First-principles data

a-Si3N4 with 4.3 NH2/nm² and 4.3 NH/nm², reaction Mo(CO)6 → MoC6O6(NH2)* (in which the surface's Si-N bond parts, with what it took from the surface in brackets) at a full inhibitor layer of acetylacetone (enol) (bound by Hacac + NH2* → C5H7O2* + NH3; 3.4 per nm²), less one molecule per cell,, slab cell with a surface area of 1.16 nm² by r2SCAN+rVV10 (remark: not checked against measurements; its edge-sharing tetrahedra may be unusually reactive; one patch of a glass that a learned potential made; the slab has a lower form) -> reaction energy from the separated reactants to the adsorbed products 0.11 eV